Computed values

According to HSE06 ΔSCF on r2SCAN geometries, Rh on Ga's site in wurtzite GaN (space group P63mc) (charge +2, atom: Rh with 4 N at 1.92 to 1.95 Å, part of the defect) (remark: such values missed their lab check, which had only other elements) has a Rh 3d XPS chemical shift vs. interstitial Rh (q = -1) of 6.62 eV.